Computed values

Ta$_{2}$SrRb$_{2}$O$_{7}$ [I4/mmm] by DFT-r2SCAN → energy above the ground-state hull 0.0 meV/atom, E$_{coh}$ per atom 6.24 eV per atom, density 6.74 g cm⁻³, formation energy with SOC -2.980 eV per atom
Mn$_{2}$VTa [Pmma] by DFT-r2SCAN → cell volume per atom 13.5 Å³ per atom
NbFeLaBaO$_{6}$ [I$\bar{4}$] by r2SCAN+U → density 6.44 g cm⁻³
C$_{7}$H$_{5}$ClO$_{3}$ [P2$_{1}$/c] by r2SCAN+rVV10 → cell volume per atom 10.3 Å³ per atom
C$_{8}$H$_{12}$BGaIN$_{4}$S$_{2}$ [C2/m] by r2SCAN+rVV10 → effective mass of electrons at an angle of 8° to the crystallographic c axis 0.82 m_0, electron effective mass m$_{e}$* along the b direction 1.1 m_0, m$_{e}$* at 8° from the (100) plane normal 1.5 m_0
Sr2NiRhGe2 [Ibam] by r2SCAN+rVV10 → imaginary part of the interband dielectric function at 3 eV 7.5, imaginary part of the interband dielectric function at 5 eV 4.2
Zn$_{2}$HgTl$_{3}$F$_{9}$ [P$\bar{3}$m1] by DFT-r2SCAN → cell volume per atom 15.3 Å³ per atom
MnLiH$_{4}$P$_{4}$O$_{14}$ [P$\bar{1}$] by DFT-HSE06 → calculated minimum direct band gap 3.98 eV
Rb2NaSrCl5 [Cmc21] by r2SCAN with spin–orbit coupling → SOC-induced valence-band spin splitting 9 meV, VB spin-splitting coefficient α 0.07 eV Å, spin-splitting energy ΔE (CB) 0.00 meV
NpBaCs$_{2}$O$_{5}$ [Immm] by DFT-HSE06 → calculated minimum direct band gap 3.95 eV
ZnRu2O6 [P42/mnm] by DFT-r2SCAN → antiferromagnetic-to-paramagnetic transition temperature 572 K, mean-field estimate of the ordering temperature 870 K, Θ$_{CW}$ -973 K, spin wave (SW) bandwidth W$_{SW}$ 201 meV, speed of the fastest magnons 77 km s⁻¹, minimum magnon velocity v$_{min}$ 55 km s⁻¹
Mn2Fe [Cmcm] by DFT-r2SCAN → Drude plasma energy ħΩ_p 3.04 eV, Fermi-surface rms average of v$_{F}$ 3.16 ×10⁵ m/s, electrical resistivity times electron MFP 17.5 ×10⁻¹⁶ Ω m², ω$_{p}$,min 1.67 eV, maximum plasma frequency 4.24 eV, ρ × λ (best axis) 9.22 ×10⁻¹⁶ Ω m²